crystal, space group, case, method, result, experiment
SbAlPAs, R3m, -, HSEsol, calculated band gap 0.00 eV, -
InSnCrCl6, P3, +4.5% shear strain between [1-100] and [11-20], rVV10, magnetic moment 0.33 μB per atom, -
SrGeOSe₂, P2₁2₁2₁, -, DFT-PBEsol, volume 24.1 Å³ per atom, -
Sn₃S₂Se₂Te₂, P3m1, fixed Pt₃S₂Se₂Te₂ cell, r²SCAN+rVV10, density of states within about 0.2 eV of the Fermi level 0.235 states/eV per atom, -
MoIr₂Co, Amm2, -, MS-B86bl, volume 13.5 Å³ per atom, -
Sn₂Cd₃Se₂Te₃, Imm2, -, PET-OMAD-S (machine-learned potential), volume 26.5 Å³ per atom, -
open-framework elemental silicon (Si24), -, "under uniaxial strain of +1.6% in the [001] direction, other dimensions fixed", DFT (LDA), calculated band gap 0.42 eV, "unstrained Si (Si24, Cmcm): band gap 1.35 eV (quasi-direct)"
BaRh₃Pb₂, P6/mmm, -, rev-vdW-DF2, density of states within about 0.2 eV of the Fermi level 0.478 states/eV per atom, -